DFT results

NiTe3 (P2/m), (100) surface, no spin by r2SCAN+rVV10 => surface energy 0.3 J/m²
Ga2Fe2S5 (P63/mmc) by r2SCAN+rVV10 (remark: the magnetic order is undecided) => largest atomic moment 3.32 μB, magnetisation 0.00 T, size of the spin polarisation at Fermi level 0.00 %